First-principles data

According to rev-vdW-DF2, an ordered monolayer of the carboxylic acid C19H38O2 (R-COOH → RCOO* + ½ H2, R = octadecyl) on bare θ-TaN(0001), Ta termination (2-molecule cell, 3.84 molecules/nm²) (remark: a carboxylate has bent over, and binds through its carbon too; a packing with broken molecules is lower, so the layer may not last) has a number of tail bonds in the gauche conformation of 0 per cell, an average number of bonds between adsorbate and surface, Nb of 9 per molecule, a mean d(O_mol–Ta_surf) of 2.28 Å and a mean d(C_mol–Ta_surf) of 2.47 Å. According to rev-vdW-DF2, an ordered monolayer of the aminosilane C16H37NSi (O-H* + R-SiMe2(NMe2) → O-SiMe2R* + HNMe2, R = dodecyl) on Si(111), with one OH on each top Si atom (2-molecule cell, 3.13 molecules/nm²) (remark: includes a rearrangement of the surface) has a number of tail bonds in the gauche conformation of 0 per cell, an average number of bonds between adsorbate and surface, Nb of 1 per molecule and a mean d(Si_mol–O_surf) of 1.68 Å.